Computed values

PBE+D3(BJ) gives the neutral Mo vacancy (V_Mo) in 2H-MoS2 (24 atoms per supercell) (remark: doubtful: the moment doesn't fit the electron count, so bands are partly filled on this k-mesh) a net μ_spin per cell of 1.837 Bohr magnetons and a largest single-site spin moment (m_max) of 0.236 Bohr magnetons.
GGA-PBE gives Ga at the Ge position (Ga_Ge) in Li4GeS3O [Cmc21] (substituted fraction x = 1/4) (remark: doubtful) a net μ_spin per cell of 0.136 Bohr magnetons and a largest single-site spin moment (m_max) of 0.016 Bohr magnetons.
r²SCAN+rVV10 gives the neutral F interstitial (F_i) in CdI2-type NiO2 (27 atoms per supercell) a net μ_spin per cell of 1 Bohr magnetons and a largest single-site spin moment (m_max) of 0.269 Bohr magnetons.
GGA-PBE predicts that the neutral N vacancy (V_N) (site 2 of 4) in Sn3N4 [P31c] (28 atoms per supercell) (remark: doubtful) has a net μ_spin per cell of 0.247 Bohr magnetons and a largest single-site spin moment (m_max) of 0.026 Bohr magnetons.
GGA-PBEsol predicts that a neutral Sn vacancy in SnSi3 [Pmn21] (32-atom cell) (remark: doubtful) has a net μ_spin per cell of 0.405 Bohr magnetons and a largest single-site spin moment (m_max) of 0.089 Bohr magnetons.
PBE+D3 gives P at the S position (P_S) in ordered InTe0.25Se0.5S0.25 [P3m1] (substituted fraction x = 1/4) (remark: doubtful) a net μ_spin per cell of 0.419 Bohr magnetons and a largest single-site spin moment (m_max) of 0.047 Bohr magnetons.
r²SCAN gives Al at the Si position (Al_Si) (next to 6 Co and 3 Pd) in CoPdSi [P-62m] (substituted fraction x = 1/9) (remark: doubtful) a net μ_spin per cell of 10.69 Bohr magnetons.
r²SCAN+rVV10 gives Cs at the Ba position (Cs_Ba) in ordered Ba0.5Ca0.5TiO3 [Amm2] (substituted fraction x = 1/4) (remark: doubtful) a net μ_spin per cell of 0.458 Bohr magnetons and a largest single-site spin moment (m_max) of 0.033 Bohr magnetons.
GGA-PBEsol predicts that the neutral Si vacancy (V_Si) (site 4 of 5) in ordered Ge0.5Si2.5N4 [Pm] (28 atoms per supercell) (remark: doubtful: the cell isn't fully relaxed) has a net μ_spin per cell of 3.75 Bohr magnetons and a largest single-site spin moment (m_max) of 0.625 Bohr magnetons.
rVV10 gives a neutral Cr interstitial in CrSiTe3 [R-3] (30-atom cell) (remark: doubtful: the moment doesn't fit the electron count, so bands are partly filled on this k-mesh) a net μ_spin per cell of 23.12 Bohr magnetons and a largest single-site spin moment (m_max) of 3.650 Bohr magnetons.
GGA-PBE predicts that Mn at the Zn position (Mn_Zn) (site 1 of 2) in ordered Mg0.25Zn0.75O [Amm2] (substituted fraction x = 1/12) has a net μ_spin per cell of 5.001 Bohr magnetons and a largest single-site spin moment (m_max) of 4.333 Bohr magnetons.
HSE03 gives the neutral Si vacancy (V_Si) (site 9 of 11) in GeSi11 [Cm] (36 atoms per supercell) (remark: doubtful) a net μ_spin per cell of 2 Bohr magnetons.